GaNi2Pt (I-4m2, tetragonal) by TASK => calculated band gap 0.00 eV